Simulation summary

Sc2SeS2 (Immm), at 300 K by DFT-r2SCAN => size of cubic forces relative to harmonic forces in per cent for classical thermal motion 18, percentage of the inverse lifetime of heat-carrying phonons due to four-phonon collisions 12, coherences' conductivity κC as a percentage of total lattice thermal conductivity 1
ZnSnB2O6 (R-3, no. 148), evaluated at temperature T = 300 K by DFT-r2SCAN => size of cubic forces relative to harmonic forces in per cent for classical thermal motion 13, percentage of the inverse lifetime of heat-carrying phonons due to four-phonon collisions 6, coherences' conductivity κC as a percentage of total lattice thermal conductivity 2
r-BS (R-3m, no. 166), evaluated at temperature T = 600 K by r²SCAN+rVV10 => size of cubic forces relative to harmonic forces in per cent for classical thermal motion 16, percentage of the inverse lifetime of heat-carrying phonons due to four-phonon collisions 6, coherences' conductivity κC as a percentage of total lattice thermal conductivity 0.00
L12 Ir3V, evaluated at temperature T = 300 K by DFT-r2SCAN => size of cubic forces relative to harmonic forces in per cent for classical thermal motion 14, percentage of the inverse lifetime of heat-carrying phonons due to four-phonon collisions 14, coherences' conductivity κC as a percentage of total lattice thermal conductivity 2
Ba4Mn3HfO12 (R-3m), at 300 K by r²SCAN+U => size of cubic forces relative to harmonic forces in per cent for classical thermal motion 14, percentage of the inverse lifetime of heat-carrying phonons due to four-phonon collisions 7, coherences' conductivity κC as a percentage of total lattice thermal conductivity 6
hexagonal WC, evaluated at temperature T = 300 K by DFT-r2SCAN => size of cubic forces relative to harmonic forces in per cent for classical thermal motion 9, percentage of the inverse lifetime of heat-carrying phonons due to four-phonon collisions 4, coherences' conductivity κC as a percentage of total lattice thermal conductivity 0.00
titanium palladium indium antimonide (Ti2Pd2InSb) (I-42d, no. 122), evaluated at temperature T = 300 K by DFT-r2SCAN => size of cubic forces relative to harmonic forces in per cent for classical thermal motion 16, percentage of the inverse lifetime of heat-carrying phonons due to four-phonon collisions 5, coherences' conductivity κC as a percentage of total lattice thermal conductivity 2
A15 Mo3Si, evaluated at temperature T = 600 K by DFT-r2SCAN => size of cubic forces relative to harmonic forces in per cent for classical thermal motion 13, percentage of the inverse lifetime of heat-carrying phonons due to four-phonon collisions 5, coherences' conductivity κC as a percentage of total lattice thermal conductivity 3
zinc manganese selenide (Zn3MnSe4) (P-43m, no. 215), evaluated at temperature T = 300 K by DFT-r2SCAN => size of cubic forces relative to harmonic forces in per cent for classical thermal motion 20, percentage of the inverse lifetime of heat-carrying phonons due to four-phonon collisions 9, coherences' conductivity κC as a percentage of total lattice thermal conductivity 2
intermetallic SrCaPb (Pnma, no. 62), evaluated at temperature T = 600 K by DFT-r2SCAN => size of cubic forces relative to harmonic forces in per cent for classical thermal motion 27, percentage of the inverse lifetime of heat-carrying phonons due to four-phonon collisions 17, coherences' conductivity κC as a percentage of total lattice thermal conductivity 12
gamma-In2Se3 (P61), at 600 K by r²SCAN+rVV10 => size of cubic forces relative to harmonic forces in per cent for classical thermal motion 28, percentage of the inverse lifetime of heat-carrying phonons due to four-phonon collisions 15, coherences' conductivity κC as a percentage of total lattice thermal conductivity 27
NiMgGe2O6 (C2/c, no. 15), evaluated at temperature T = 600 K by r²SCAN+U => size of cubic forces relative to harmonic forces in per cent for classical thermal motion 22, percentage of the inverse lifetime of heat-carrying phonons due to four-phonon collisions 10, coherences' conductivity κC as a percentage of total lattice thermal conductivity 18
Ca3TeSe2 (P-3m1, no. 164), evaluated at temperature T = 600 K by r²SCAN+rVV10 => size of cubic forces relative to harmonic forces in per cent for classical thermal motion 27, percentage of the inverse lifetime of heat-carrying phonons due to four-phonon collisions 16, coherences' conductivity κC as a percentage of total lattice thermal conductivity 5
NaEr(SO4)2 (P21/m), at 300 K by DFT-r2SCAN => size of cubic forces relative to harmonic forces in per cent for classical thermal motion 12, percentage of the inverse lifetime of heat-carrying phonons due to four-phonon collisions 20, coherences' conductivity κC as a percentage of total lattice thermal conductivity 17
CaMn(BO3)2 (R-3), at 300 K by r²SCAN+U => size of cubic forces relative to harmonic forces in per cent for classical thermal motion 13, percentage of the inverse lifetime of heat-carrying phonons due to four-phonon collisions 4, coherences' conductivity κC as a percentage of total lattice thermal conductivity 2
barium hafnium vanadium oxide (Ba3Hf2VO9) (C2/m, no. 12), evaluated at temperature T = 600 K by r²SCAN+U => size of cubic forces relative to harmonic forces in per cent for classical thermal motion 20, percentage of the inverse lifetime of heat-carrying phonons due to four-phonon collisions 11, coherences' conductivity κC as a percentage of total lattice thermal conductivity 24
ordered Sn0.5Ge0.5Se (Pmn21, no. 31), evaluated at temperature T = 300 K by r²SCAN+rVV10 => size of cubic forces relative to harmonic forces in per cent for classical thermal motion 21, percentage of the inverse lifetime of heat-carrying phonons due to four-phonon collisions 14, coherences' conductivity κC as a percentage of total lattice thermal conductivity 3
cadmium selenide (CdSe) (R3m, no. 160), evaluated at temperature T = 300 K by r²SCAN+rVV10 => size of cubic forces relative to harmonic forces in per cent for classical thermal motion 25, percentage of the inverse lifetime of heat-carrying phonons due to four-phonon collisions 44, coherences' conductivity κC as a percentage of total lattice thermal conductivity 2
15R-ZnS, evaluated at temperature T = 300 K by DFT-r2SCAN => size of cubic forces relative to harmonic forces in per cent for classical thermal motion 21, percentage of the inverse lifetime of heat-carrying phonons due to four-phonon collisions 21, coherences' conductivity κC as a percentage of total lattice thermal conductivity 1
dysprosium gold antimonide (Dy3Au3Sb4) (I-43d, no. 220), evaluated at temperature T = 600 K by DFT-r2SCAN => size of cubic forces relative to harmonic forces in per cent for classical thermal motion 28, percentage of the inverse lifetime of heat-carrying phonons due to four-phonon collisions 10, coherences' conductivity κC as a percentage of total lattice thermal conductivity 19
ordered Ba0.8Ca0.2Te (R-3m, no. 166), evaluated at temperature T = 300 K by r²SCAN+rVV10 => size of cubic forces relative to harmonic forces in per cent for classical thermal motion 21, percentage of the inverse lifetime of heat-carrying phonons due to four-phonon collisions 12, coherences' conductivity κC as a percentage of total lattice thermal conductivity 5
tantalum iridium indium antimonide (Ta2Ir2InSb) (I-42d, no. 122), evaluated at temperature T = 300 K by DFT-r2SCAN => size of cubic forces relative to harmonic forces in per cent for classical thermal motion 12, percentage of the inverse lifetime of heat-carrying phonons due to four-phonon collisions 4, coherences' conductivity κC as a percentage of total lattice thermal conductivity 3
double perovskite IrCaBa2O6, evaluated at temperature T = 600 K by DFT-r2SCAN => size of cubic forces relative to harmonic forces in per cent for classical thermal motion 24, percentage of the inverse lifetime of heat-carrying phonons due to four-phonon collisions 46, coherences' conductivity κC as a percentage of total lattice thermal conductivity 25
Ho3GaO6 (Cmc21), at 300 K by DFT-r2SCAN => size of cubic forces relative to harmonic forces in per cent for classical thermal motion 16, percentage of the inverse lifetime of heat-carrying phonons due to four-phonon collisions 5, coherences' conductivity κC as a percentage of total lattice thermal conductivity 6